{"compound": "(332)-oriented Hf₂Ni surface", "space_group": "I4/mcm", "system": "NM calculation", "method": "r2SCAN meta-GGA", "E_surf [J/m^2]": 2.10}